gas-phase reaction SbCl3(OH2) → SbCl3 + H2O by a collision-limit estimate on ωB97M-V//PBE0-D3(BJ) (remark: not checked against measurements; a ligand is only loosely held) => log10 of the upper limit to the high-pressure-limit rate constant (s⁻¹) at 200 °C 12.9
gas-phase reaction Pt(CO)3 → Pt(CO)2 + CO by a collision-limit estimate on CCSD(T)//PBE0-D3(BJ) (remark: not checked against measurements) => log10 of the upper limit to the high-pressure-limit rate constant (s⁻¹) at 200 °C 9.8, log10 of the upper limit to the high-pressure-limit rate constant (s⁻¹) at 300 °C 11.2, log10 of the upper limit to the high-pressure-limit rate constant (s⁻¹) at 400 °C 12.1
gas-phase reaction [Zn(OSiMe3)2]2 → 2 Zn(OSiMe3)2 by a collision-limit estimate on r2SCAN-D4//PBE0-D3(BJ) (remark: not checked against measurements) => log10 of the upper limit to the high-pressure-limit rate constant (s⁻¹) at 200 °C 3.9, log10 of the upper limit to the high-pressure-limit rate constant (s⁻¹) at 300 °C 7.1, log10 of the upper limit to the high-pressure-limit rate constant (s⁻¹) at 400 °C 9.3
gas-phase reaction BiH2(OSiMe3) → BiH2 + OSiMe3 by a collision-limit estimate on ωB97M(2)//PBE0-D3(BJ) (remark: not checked against measurements) => log10 of the upper limit to the high-pressure-limit rate constant (s⁻¹) at 200 °C -15.0, log10 of the upper limit to the high-pressure-limit rate constant (s⁻¹) at 300 °C -9.2, log10 of the upper limit to the high-pressure-limit rate constant (s⁻¹) at 400 °C -5.1